DFT results

sulfur (S) in P21/c, [001] axis strained uniaxially by -2.4%; HSE06+D3; calculated smallest direct gap 3.590 eV; energy relative to the unstrained cell 0.483 meV/atom; uniaxial stress, positive in tension -0.153 GPa
C2H6Mg in P21/c; r²SCAN+D3(BJ); calculated smallest direct gap 4.157 eV
ordered Sn1.5Si1.5N4 in C2, +1.5% uniaxial deformation along [001], cell otherwise fixed; GW (G0W0@r²SCAN); calculated smallest direct gap 2.906 eV
C2H12F6N6Ti in C2/m; HSE06+D3; calculated smallest direct gap 4.483 eV
NaLi2AcP2 in P-3m1, -1.6% uniaxial strain along [0001]; HSE06; calculated smallest direct gap 1.881 eV; median energy of the optical transitions 4.865 eV; energy relative to the unstrained cell 1.531 meV/atom; uniaxial stress, positive in tension -1.562 GPa
YLuCd2P2O2 in P2/m; HSE06; calculated smallest direct gap 1.494 eV; median energy of the optical transitions 5.255 eV
Ba4Hf3S10 in I4/mmm, +2.4% shear strain between [100] and [001]; r²SCAN; calculated smallest direct gap 1.313 eV
ordered Mg0.2Zn0.8S0.2Se0.8 in I-4m2, constrained to the CdZn4SSe4 lattice; evGW0@r²SCAN; calculated smallest direct gap 2.913 eV
Li2PbGeSe4 in I-42m; evGW@r²SCAN; calculated smallest direct gap 2.640 eV
C17H15PO4 in P1; r²SCAN0; calculated smallest direct gap 4.829 eV
Ag2TlNbO4 in I-42m, constrained to the Na2TlNbO4 lattice; HSE06; calculated smallest direct gap 3.561 eV
Zr3TiO8 in P-43m, -1.2% biaxial strain in the (001) plane; DD-r²SCANH; calculated smallest direct gap 5.613 eV
LaYGeN2O2 in P3m1; DD-r²SCANH; calculated smallest direct gap 3.343 eV
InAlZnO4 in R3m; B3LYP; calculated smallest direct gap 3.967 eV
BeHg3S4 in P-43m; PBEsol; calculated smallest direct gap 0.577 eV
La2Pd2O7 in Fd-3m, constrained to the La2Ni2O7 lattice; HISS; calculated smallest direct gap 3.627 eV
Sn2CdO3 in Pmn21; HSE06+D3(BJ); calculated smallest direct gap 1.568 eV
ytterbium oxysulfide (Yb2O2S) in P-3m1, pressurized to 6 GPa; r²SCAN (remark: 4f levels left out); calculated smallest direct gap 3.756 eV
TlSe-type In0.5Ga0.5Te in I4/mcm; HSE12; calculated smallest direct gap 0.366 eV
BaHfSb2O8 in C2/m, (001)-plane biaxial strain: +1.5%; PBEsol; calculated smallest direct gap 2.361 eV
Li4Nb4SO7 in Cm; PBEsol; calculated smallest direct gap 1.521 eV
CBr4N2S3 in Pna21, pressurized to 3 GPa; optB88-vdW; calculated smallest direct gap 1.089 eV
SnIBr2 in C2/m, (001)-plane biaxial strain: -1%; HSE06+D3; calculated smallest direct gap 3.073 eV
iridium(III) iodide (IrI3) in R-3; HSE06; calculated smallest direct gap 2.449 eV